Calculated properties

When Sb substituting for S in AlPSSe3 (P1) (site fraction 1/8) is calculated with DFT-r2SCAN, the total spin moment ms of the cell is 1 Bohr magnetons and the maximum atom-resolved spin moment is 0.311 Bohr magnetons.
We ran DFT (LDA) on Au substituting for Pd in Cs2PdH2 (Pnnm) (1 in 6) (remark: doubtful: the moment doesn't fit the electron count, so bands are partly filled on this k-mesh) and found that its total spin moment ms of the cell is 0.688 Bohr magnetons and its maximum atom-resolved spin moment is 0.127 Bohr magnetons.
When Au substituting for Hg (site 2 of 2) in CdHgTe2 (P3m1) (site fraction 1/8) is calculated with AM05 (remark: doubtful: the moment doesn't fit the electron count, so bands are partly filled on this k-mesh), the total spin moment ms of the cell is 0.517 Bohr magnetons and the maximum atom-resolved spin moment is 0.056 Bohr magnetons.
When a neutral missing In atom (site 2 of 2) in In2GaN3 (P31m) (supercell size: 36 atoms) is calculated with DFT-r2SCAN, the total spin moment ms of the cell is 3.001 Bohr magnetons and the maximum atom-resolved spin moment is 0.542 Bohr magnetons.
We ran DFT-PBEsol on Au substituting for In in corundum-type indium(III) oxide (6.25% Au doping) (remark: doubtful: the k-mesh, or the interpolation on it, may be too coarse) and found that its total spin moment ms of the cell is 1.926 Bohr magnetons and its maximum atom-resolved spin moment is 0.795 Bohr magnetons.
We ran DFT-PBEsol on F substituting for O (6-fold site) in lanthana (C2/m) (-1% biaxial strain in the (11-20) plane, 1/18 doping) (remark: doubtful) and found that its total spin moment ms of the cell is 0.330 Bohr magnetons and its maximum atom-resolved spin moment is 0.019 Bohr magnetons.
We ran DFT-PBEsol on a neutral O interstitial in LuPb2SbO6 (C2/m) (supercell size: 30 atoms) (remark: doubtful: the cell's symmetry or starting geometry may have kept it from a lower structure) and found that its total spin moment ms of the cell is 2 Bohr magnetons and its maximum atom-resolved spin moment is 0.959 Bohr magnetons.
When vanadium substituting for Sn in a sheet of TiSn2S6 (25% V doping) is calculated with DFT (LDA), the total spin moment ms of the cell is 0.948 Bohr magnetons and the maximum atom-resolved spin moment is 0.716 Bohr magnetons.
We ran HSE06+D3(BJ) on vanadium substituting for Ta in TaPt2Se6 (P-3m1) (site fraction 1/4) (remark: doubtful: differences from other cells or methods may come from unequal k-meshes, smearings or other settings) and found that its total spin moment ms of the cell is 2.125 Bohr magnetons.
When Ni substituting for Sc in wolframite-type ScTaO4 (P2/c) (1 in 8) is calculated with r2SCAN+rVV10, the total spin moment ms of the cell is 3 Bohr magnetons and the maximum atom-resolved spin moment is 2.035 Bohr magnetons.
When neutral antisite Ga on the Sb sublattice in Ga3AlP3Sb (Pmm2) (supercell size: 32 atoms) is calculated with r2SCAN+D4 (remark: doubtful: the moment doesn't fit the electron count, so bands are partly filled on this k-mesh), the total spin moment ms of the cell is 0.667 Bohr magnetons and the maximum atom-resolved spin moment is 0.081 Bohr magnetons.
We ran TASK on Co substituting for Zn in ilmenite-type zinc metastannate (25% Co doping) and found that its total spin moment ms of the cell is 3.001 Bohr magnetons and its maximum atom-resolved spin moment is 2.743 Bohr magnetons.